Computed values

With r2SCAN, we obtain for Pb substituting for Fe in tetragonal Fe2B [I4/mcm] (1 in 16) a density of states within about 0.4 eV of the Fermi level of 0.499 states/eV per atom, a spin polarisation near the Fermi level of -42.56 %, a net spin moment of the cell of 33.82 μB and a largest spin moment on one atom of 2.612 μB.
With optB88-vdW, we obtain for SiSn [P1, no. 1] a density of states within about 0.4 eV of the Fermi level of 0.086 states/eV per atom.
With BEEF-vdW, we obtain for the neutral Li_Ba defect (site 1 of 2) in Ba3LiNb2O9 [P-3m1, no. 164] (45-atom cell) a density of states within about 0.4 eV of the Fermi level of 0.705 states/eV per atom.
Calculations on the neutral V_Ti defect (12-fold site) in Te4Ti5 [I4/m, no. 87] (27-atom cell) with LDA yield a density of states within about 0.4 eV of the Fermi level of 0.931 states/eV per atom.
Calculations on CuRhGe [P-62m] with AM05 yield a density of states within about 0.4 eV of the Fermi level of 0.280 states/eV per atom.
With r2SCAN, we obtain for Cu8La3Zn [P3m1, no. 156] a density of states within about 0.4 eV of the Fermi level of 0.553 states/eV per atom.
With r2SCAN, we obtain for the La_Sc defect (12-fold site) in AsSc3Te [P21/m, no. 11] (1 in 18) a density of states within about 0.4 eV of the Fermi level of 0.762 states/eV per atom.
Calculations on the Mn_Nb defect (next to 6 Nb, 5 Si and 4 Ti) in Nb5Si6Ti5 [Amm2, no. 38] (1 in 10) with r2SCAN yield a density of states within about 0.4 eV of the Fermi level of 0.743 states/eV per atom, a spin polarisation near the Fermi level of -4.11 %, a net spin moment of the cell of 5.062 μB and a largest spin moment on one atom of 3.663 μB.